With r2SCAN+U, we obtain for Ba16LaCu7TaTe7O48 in P4/mmm, #123 a theoretical band-gap energy of 0.82 eV.